Computed values

Si5C2Ge3 in Cm, neutral Ge vacancy (site 2 of 3), 30-atom cell by r2SCAN meta-GGA => density of states within about 0.4 eV of the Fermi energy 0.137 states/eV per atom
chalcopyrite BCuS2, v_Cu× defect, relative to the pure elements, supercell of 32 atoms by SevenNet-0 (machine-learned potential) => defect formation energy 0.1 eV
ordered ZnS0.5Se0.5 in No. 160, Bi_Se defect, 25% Bi-doped by DFT (PBEsol) => computed E_gap (HOMO-LUMO) 0.000 eV
ordered Ta0.5Nb0.5C in No. 187 by RPBE (remark: doubtful: it includes the strain energy of another functional's geometry) => formation energy -0.5 eV/atom
NbS4Sb in No. 187, P_S defect (next to 3 Sb), site fraction 1/16 by r2SCAN+D3(BJ)-ATM+SOC => density of states within about 0.4 eV of the Fermi energy 0.492 states/eV per atom
Hf2N3Ti in No. 71 by DFT (PBE) => a 3.158 Å, unit cell dimension b 4.454 Å, lattice constant c 9.453 Å, crystal density 11.16 g/cm^3, mean NN distance 2.218 Å, minimum interatomic distance 2.213 Å
ordered In0.6Al0.4P0.8Sb0.2 in No. 1, Al_i× defect, 30-atom simulation cell by DFT (PBEsol) => displacement d_max of the most displaced host atom 0.818 Å
ordered W0.25Mo0.75Te0.75S0.5Se0.75 in No. 6 by rev-vdW-DF2 => formation energy -0.6 eV/atom
NiPdSi2 in No. 26 by DFT (PBE) => volume per atom 14 Å^3/atom
Bi2Te3 (dibismuth tritelluride) in No. 166, 2D form, layer count 1 by DFT-LDA => EA 4.7 eV; vs observed: Bi2Te3 (R-3m): electron affinity = 5.2 eV
MgZnTe2 in P3m1, (11-20) surface, 6.6 Å film by HSE06@PBE => computed band gap 3.0 eV
MgCu2 in Fd-3m, Zn substituting for Cu, 1 in 16 by DFT (PBE) => a 7.063 Å, mean dopant–neighbour distance over the 6 closest atoms 2.501 Å, per-atom volume change ΔV/V0 0.687 %
TiC in P63/mmc, (0001) surface, 8.6 Å film by rVV10 (remark: doubtful: it includes the strain energy of another functional's geometry) => surface energy per unit area 1.9 J/m²; vs observed: TiC (Fm-3m): mean surface energy = 1.19 J/m² (face)
La2SSe2 in P-6m2, neutral La vacancy (3-fold site), 35-atom cell by DFT (PBE) => average outward breathing displacement of the defect's nearest neighbours -0.231 Å, displacement d_max of the most displaced host atom 0.445 Å
1T-Li2MnO2, N_O defect, 25% N-doped by DFT (PBEsol) => total spin moment per cell 9 μ_B
anatase-type ZrO2 in I41/amd, (001) surface, 8.1 Å film by DFT-LDA => EA 3.2 eV; vs observed: ZrO2 (phase not stated): electron affinity = 2.5 eV